First-principles data

With G0W0 with the Bethe-Salpeter equation (from r²SCAN), we obtain for CaAl2ThO6 in P21/m a calculated optical band gap (G0W0-BSE) of 7.02 eV, a lowest G₀W₀-BSE excitation energy at Q = 0 of 7.12 eV and a calculated Eb of the optical-gap exciton of 0.46 eV.
Calculations on Pb2RbI4Br in I4/mcm, tetragonal with G0W0 with the Bethe-Salpeter equation (from r²SCAN) yield a calculated optical band gap (G0W0-BSE) of 3.49 eV, a lowest G₀W₀-BSE excitation energy at Q = 0 of 3.56 eV and a calculated Eb of the optical-gap exciton of 0.23 eV.
Calculations on Dy2NCl3 in Pbcn, orthorhombic with G0W0 with the Bethe-Salpeter equation (from r²SCAN) (remark: 4f levels left out) yield a calculated optical band gap (G0W0-BSE) of 4.80 eV, a lowest G₀W₀-BSE excitation energy at Q = 0 of 4.86 eV and a calculated Eb of the optical-gap exciton of 0.80 eV.
Calculations on SnCaRb2O4 in Pbcm, orthorhombic with G0W0 with the Bethe-Salpeter equation (from r²SCAN) yield a calculated optical band gap (G0W0-BSE) of 4.59 eV, a lowest G₀W₀-BSE excitation energy at Q = 0 of 4.62 eV and a calculated Eb of the optical-gap exciton of 0.46 eV.
Calculations on NaCl-type RaO with G0W0 with the Bethe-Salpeter equation (from r²SCAN) yield a calculated optical band gap (G0W0-BSE) of 3.24 eV, a lowest G₀W₀-BSE excitation energy at Q = 0 of 3.24 eV and a calculated Eb of the optical-gap exciton of 0.33 eV.
Calculations on CaCN2 in R-3m, rhombohedral with G0W0 with the Bethe-Salpeter equation (from r²SCAN) (remark: estimated for the indirect exciton, with the direct one at 5.79 eV) yield a calculated optical band gap (G0W0-BSE) of 5.09 eV.
Calculations on Al4HgMg9Se16 in C2, monoclinic with G0W0 with the Wannier-Mott model (from r²SCAN) (remark: with the binding by the Wannier-Mott model) yield a calculated optical band gap (G0W0-BSE) of 3.34 eV.
With G0W0 with the Bethe-Salpeter equation (from r²SCAN), we obtain for Li5AlO4 in Pmmn a calculated optical band gap (G0W0-BSE) of 7.40 eV, a lowest G₀W₀-BSE excitation energy at Q = 0 of 7.46 eV and a calculated Eb of the optical-gap exciton of 1.00 eV.
With G0W0 with the Wannier-Mott model (from r²SCAN), we obtain for Ga2ZnSiP4 in I-42m, tetragonal (remark: with the binding by the Wannier-Mott model) a calculated optical band gap (G0W0-BSE) of 2.27 eV and a lowest G₀W₀-BSE excitation energy at Q = 0 of 2.27 eV.
Calculations on VTaO5 in Pnma, orthorhombic with G0W0 with the Bethe-Salpeter equation (from r²SCAN) yield a calculated optical band gap (G0W0-BSE) of 3.48 eV, a lowest G₀W₀-BSE excitation energy at Q = 0 of 3.51 eV and a calculated Eb of the optical-gap exciton of 0.53 eV.
Calculations on In7AgY8O24 in P-1, triclinic with G0W0 with the Bethe-Salpeter equation (from r²SCAN) yield a calculated optical band gap (G0W0-BSE) of 1.48 eV and a calculated Eb of the optical-gap exciton of 0.94 eV.
Calculations on AlCsTe2 in C2/c, monoclinic with G0W0 with the Bethe-Salpeter equation (from r²SCAN) (remark: estimated for the indirect exciton, with the direct one at 3.17 eV) yield a calculated optical band gap (G0W0-BSE) of 2.88 eV.
Calculations on Al8AgY23O48 in Pm, monoclinic with G0W0 with the Bethe-Salpeter equation (from r²SCAN) yield a calculated optical band gap (G0W0-BSE) of 2.53 eV and a calculated Eb of the optical-gap exciton of 1.06 eV.
With G0W0 with the Wannier-Mott model (from r²SCAN), we obtain for ordered Sn0.75Ge0.25O2 in Immm, orthorhombic (remark: with the binding by the Wannier-Mott model) a calculated optical band gap (G0W0-BSE) of 3.18 eV and a lowest G₀W₀-BSE excitation energy at Q = 0 of 3.18 eV.
With G0W0 with the Bethe-Salpeter equation (from r²SCAN), we obtain for RaBa3SrO9 in P4/nmm, tetragonal a calculated optical band gap (G0W0-BSE) of 4.14 eV, a lowest G₀W₀-BSE excitation energy at Q = 0 of 4.14 eV and a calculated Eb of the optical-gap exciton of 0.59 eV.
With G0W0 with the Bethe-Salpeter equation (from r²SCAN), we obtain for Se4O7 in P2_1, monoclinic (remark: estimated for the indirect exciton, with the direct one at 3.01 eV) a calculated optical band gap (G0W0-BSE) of 2.91 eV.